* Bi2Sb4S3Te6 in Cm, monoclinic, atomically thin sheet, 2 layers: HSE06+D3 cleavage energy 0.24 J/m2
* In2Ga3AlN6 in R3: TM computed widest gap near the Fermi level 1.234 eV, computed gap between filled and empty levels 1.234 eV
* Mg3La4 in Cmmm, orthorhombic: HSE06 density of states within about 0.4 eV of the Fermi level 1.156 states/eV per atom
* Ca3RhCu in Pmmn, orthorhombic: PET-OMat-S (machine-learned potential) bulk modulus 37 GPa
* stannite Cu2ZnGeS4 in I-42m, Co substituting for Cu, 1 in 10: r2SCAN+rVV10 net spin moment of the cell 2 μB, largest spin moment on one atom 1.794 μB
* Co2Ni in I41/amd, tetragonal: PBEsol transverse speed of sound in a polycrystal 3.610 km/s, elastic Debye temperature 549.0 K
* HfNi2ZnAl4 in I4/mmm, Ta substituting for Hf, 1 in 4: r2SCAN density of states within about 0.4 eV of the Fermi level 0.346 states/eV per atom
* alpha-PbCl2-type MnF2(001) surface, 10.3 Å film: r2SCAN (remark: not the ground state; doubtful: the cells may differ in a second way, such as a distortion that only some of them made, so their differences needn't come from the stated change) surface energy 0.34 J/m2
* InGaAs2 in I-42m, tetragonal: WC computed gap between filled and empty levels 0.000 eV
* ZrCoC in P-62m, hexagonal, neutral point defect Vac(C) (9-fold site), 27-atom cell: r2SCAN mean outward shift of the defect site's first shell of neighbours 0.040 Å, largest shift of a host atom 0.330 Å
* Ni3In in P63/mmc, (10-10) surface, 13.7 Å film: PET-OMat-S (machine-learned potential) surface energy 1.28 J/m2
* Y2Sn3Sb in I41/amd, tetragonal, point defect Ge(Sn) (12-fold site), 1 in 12: HSE06 density of states within about 0.4 eV of the Fermi level 0.298 states/eV per atom
* CsF2, thin film exposing the (001) face, about 11 Å thick, with Br for the outermost F: LDA (remark: doubtful: the average over energy may be far from the value at the Fermi level itself, and can even change the other way) density of states within about 0.2 eV of the Fermi level 1.265 states/eV per atom
* Rh3Zn2Sb(11-20) surface in P-3m1, trigonal, 4.3 Å film: PBEsol density of states within about 0.2 eV of the Fermi level 0.764 states/eV per atom
* CaCo2B2N in I4/mmm, (100) surface, 6.9 Å film: r2SCAN+rVV10 (remark: doubtful) spin polarisation near the Fermi level -8.06 %
* Pt2Sn3 in P63/mmc, Sc substituting for Pt, 8.33% Sc: r2SCAN (remark: doubtful: differences from other cells or methods may come from unequal k-meshes, smearings or other settings) density of states within about 0.4 eV of the Fermi level 0.348 states/eV per atom